Computed values

compound	space group	functional	formation energy [eV/atom]
U2MnCo3Si4	P-4m2, tetragonal	r2SCAN	-0.51
In3SBr7	P3m1, trigonal	r2SCAN+rVV10	-0.96